Simulation summary

- amorphous InGaZnO4 of low density (4.75 g/cm³), O atom (bonded to 1 In, 1 Ga and 1 Zn; 3.10 Å from the defect) at an O vacancy holding one H (charge -1; as H on metal; the missing O was bonded to 1 In, 1 Ga and 1 Zn; nearest metals In at 1.7 Å, Zn at 1.8 Å, Ga at 2.3 Å, In at 3.7 Å and In at 4.2 Å): r²SCAN (remark: not checked against measurements; a learned potential made the glass; metals trap two of the electrons, and in HSE06 such forms are almost never as stable as charge +1; without the cell's charged background, about 0.2 eV higher per unit of positive charge; with the core hole its sign may differ) O 1s XPS binding energy shift (initial-state approximation) referenced to the mean of all O sites in the defect-free film -0.46 eV, initial-state O 1s core-level shift (CLS) from the same atom's binding energy in the pristine structure 0.07 eV